[r²SCAN] Ru in Fm-3m, in compression along [110], other stresses relaxed (remark: not checked against measurements; in r2SCAN an instability sets in before the peak): first-peak true compressive stress of the perfect crystal = 114.5 GPa, nominal compressive strain at the stress maximum = 14.7 %, σ_ideal/E = 0.225